{"formula": "(0 1 0)-oriented orthorhombic Hf2O surface", "sg": "Pnnm, orthorhombic", "case": "slab thickness = 8.5 Å", "xc": "HSE06 hybrid DFT", "remark": "doubtful: it includes the strain energy of another functional's geometry", "γ_surf [J/m²]": 2.82}
{"formula": "(1 1 0)-oriented laurionite-type SrHOI surface", "case": "slab thickness = 9.2 Å", "xc": "DFT (PBEsol)", "γ_surf [J/m²]": 0.39}
{"formula": "(10-10)-oriented trigonal Cu4Ag5 surface", "sg": "P31m, trigonal", "case": "slab thickness = 12.4 Å", "xc": "HSE06 hybrid DFT", "remark": "doubtful: it includes the strain energy of another functional's geometry", "γ_surf [J/m²]": 0.97}
{"formula": "NbV5W4", "sg": "P4/mmm", "case": "(110) surface, 6.5 Å film", "xc": "MS-B86bl", "remark": "doubtful: it includes the strain energy of another functional's geometry", "γ_surf [J/m²]": 3.02}
{"formula": "(11-20)-oriented hexagonal PdSrP surface", "sg": "P6_3/mmc, hexagonal", "case": "slab thickness = 8.2 Å", "xc": "HSE06 hybrid DFT", "remark": "doubtful: it includes the strain energy of another functional's geometry", "γ_surf [J/m²]": 1.05}
{"formula": "(1 0 1)-oriented tetragonal PuTe2 surface", "sg": "P4/nmm, tetragonal", "case": "slab thickness = 7.8 Å", "xc": "r2SCAN meta-GGA", "remark": "doubtful: it includes the strain energy of another functional's geometry", "γ_surf [J/m²]": 0.52}
{"formula": "(1 0 0)-oriented monoclinic GaAg2Sr2 surface", "sg": "C2/c, monoclinic", "case": "slab thickness = 5.0 Å", "xc": "HISS", "remark": "doubtful: it includes the strain energy of another functional's geometry", "γ_surf [J/m²]": 0.55}
{"formula": "(1 0 0)-oriented tetragonal NbYSi surface", "sg": "I4/mmm, tetragonal", "case": "slab thickness = 3.9 Å", "xc": "vdW-DF2", "remark": "doubtful: it includes the strain energy of another functional's geometry", "γ_surf [J/m²]": 1.54}
{"formula": "(0 0 1)-oriented orthorhombic TaZrN3 surface", "sg": "Pnma, orthorhombic", "case": "slab thickness = 12.0 Å", "xc": "HSE06 hybrid DFT", "γ_surf [J/m²]": 2.98}
{"formula": "Y2Al3Si2", "sg": "C2/m", "case": "(001) surface, 12.9 Å film", "xc": "r²SCAN+SOC", "γ_surf [J/m²]": 1.24}
{"formula": "(1 0 0)-oriented anatase-type TaNO surface", "case": "slab thickness = 7.8 Å", "xc": "vdW-DF2", "remark": "doubtful: it includes the strain energy of another functional's geometry", "γ_surf [J/m²]": 1.00}
{"formula": "(1 1 0)-oriented cubic CuAgScY surface", "sg": "F-43m, cubic", "case": "slab thickness = 9.7 Å", "xc": "SevenNet-l3i5 (machine-learned potential)", "γ_surf [J/m²]": 0.71}
{"formula": "(1 0 0)-oriented tetragonal ScLa2Te2S2 surface", "sg": "I4/mmm, tetragonal", "case": "slab thickness = 9.5 Å", "xc": "r²SCAN+D3(BJ)-ATM", "γ_surf [J/m²]": 0.63}
{"formula": "Mn2Te3", "sg": "P63/mcm", "case": "(10-11) surface, 8.1 Å film", "xc": "r2SCAN meta-GGA", "remark": "doubtful: it includes the strain energy of another functional's geometry", "γ_surf [J/m²]": 0.27}
{"formula": "(1 0 0)-oriented tetragonal BiCa2F surface", "sg": "P4/nmm, tetragonal", "case": "slab thickness = 11.6 Å", "xc": "DFT (PBEsol)", "γ_surf [J/m²]": 0.65}
{"formula": "(0 0 1)-oriented monoclinic SrTeO4 surface", "sg": "P2/c, monoclinic", "case": "slab thickness = 10.6 Å", "xc": "MACE-MPA-0 (machine-learned potential)", "γ_surf [J/m²]": 0.70}
{"formula": "MnFeAs", "sg": "F-43m", "case": "(110) surface, 7.7 Å film", "xc": "MS-PBEl", "remark": "doubtful: it includes the strain energy of another functional's geometry", "γ_surf [J/m²]": 1.62}
{"formula": "Pt3In8Ga", "sg": "Pm-3m", "case": "(111) surface, 3.7 Å film", "xc": "HSE06 hybrid DFT", "remark": "doubtful: it includes the strain energy of another functional's geometry", "γ_surf [J/m²]": 0.72}
{"formula": "(1 0 0)-oriented tetragonal ordered PbSe0.4Te0.6 surface", "sg": "I4/mmm, tetragonal", "case": "slab thickness = 6.7 Å", "xc": "HSE12", "remark": "doubtful: it includes the strain energy of another functional's geometry", "γ_surf [J/m²]": 0.48}
{"formula": "(10-11)-oriented rhombohedral Cu2Ni3 surface", "sg": "R-3m, rhombohedral", "case": "slab thickness = 6.4 Å", "xc": "optB88-vdW", "remark": "doubtful: it includes the strain energy of another functional's geometry", "γ_surf [J/m²]": 2.41}
{"formula": "(1 1 0)-oriented tetragonal AgPdZr surface", "sg": "I4mm, tetragonal", "case": "slab thickness = 7.4 Å", "xc": "r2SCAN meta-GGA", "γ_surf [J/m²]": 1.48}
{"formula": "(1 0 1)-oriented tetragonal Rh5NbMg4 surface", "sg": "P4/mmm, tetragonal", "case": "slab thickness = 12.2 Å", "xc": "PET-OMAD-S (machine-learned potential)", "γ_surf [J/m²]": 1.97}
{"formula": "(0 1 0)-oriented orthorhombic Rh3Zr2Hf surface", "sg": "Immm, orthorhombic", "case": "slab thickness = 8.7 Å", "xc": "DFT-LDA", "remark": "doubtful: it includes the strain energy of another functional's geometry", "γ_surf [J/m²]": 2.44}
{"formula": "(0 1 0)-oriented monoclinic Al3Zn surface", "sg": "C2/m, monoclinic", "case": "slab thickness = 7.0 Å", "xc": "HSE06 hybrid DFT", "remark": "doubtful: it includes the strain energy of another functional's geometry", "γ_surf [J/m²]": 0.93}
{"formula": "BaAgBiSe3", "sg": "P21/m", "case": "(010) surface, 8.5 Å film", "xc": "r2SCAN meta-GGA", "γ_surf [J/m²]": 0.47}
{"formula": "ScHfIrCo", "sg": "F-43m", "case": "(110) surface, 4.5 Å film", "xc": "r²SCAN+SOC", "γ_surf [J/m²]": 1.95}
{"formula": "Ti4C3Bi", "sg": "R-3m", "case": "(11-20) surface, 4.7 Å film", "xc": "mBEEF", "remark": "doubtful: it includes the strain energy of another functional's geometry", "γ_surf [J/m²]": 2.40}
{"formula": "(1 0 1)-oriented tetragonal Pt4RuW5 surface", "sg": "P4/mmm, tetragonal", "case": "slab thickness = 10.8 Å", "xc": "HSE06 hybrid DFT", "remark": "doubtful: it includes the strain energy of another functional's geometry", "γ_surf [J/m²]": 3.21}
{"formula": "IrNi", "sg": "R-3m", "case": "(10-10) surface, 3.8 Å film", "xc": "r2SCAN meta-GGA", "γ_surf [J/m²]": 2.64}
{"formula": "(1 0 0)-oriented tetragonal AlPt8 surface", "sg": "I4/mmm, tetragonal", "case": "slab thickness = 12.4 Å", "xc": "HSE06 hybrid DFT", "remark": "doubtful: it includes the strain energy of another functional's geometry", "γ_surf [J/m²]": 2.21}
{"formula": "(1 0 0)-oriented orthorhombic SnMgO2 surface", "sg": "Ama2, orthorhombic", "case": "slab thickness = 14.5 Å", "xc": "DFT (PBEsol)", "γ_surf [J/m²]": 0.68}
{"formula": "Mg2CdZnSe4", "sg": "Cm", "case": "(010) surface, 4.2 Å film", "xc": "HSE06 hybrid DFT", "γ_surf [J/m²]": 0.31}